Calculated properties

Calculations on interstitial Ga in InGaZnO4 (space group P2/m) (Ga and Zn ordered in rows, charge +2, spin 1/2, about Cs symmetry, nucleus: Ga with 4 O at 1.86 to 1.93 Å and 1 In at 2.47 Å, part of the defect, 2.47 Å from the atom with the most spin) with HSE06 (remark: this charge is never the stable one; the isotropic part lacks core polarization) yield a gallium-69 contact hyperfine constant of 1018 MHz and a ⁶⁹Ga anisotropic hyperfine parameter b (A∥ = a + 2b) of 41.7 MHz.
With RPBE-D3//r2SCAN+rVV10, we obtain for MeCHO adsorbed on amorphous SiO2 with 4.1 Si-CH3 per nm² (molecular adsorbate, areal density 0.69 nm⁻²) (remark: not checked against measurements; one small patch, and a learned potential made the glass; at best metastable, as a reacted form is lower in r2SCAN+rVV10) an E_ad (negative values indicate attraction to the surface) of -0.48 eV.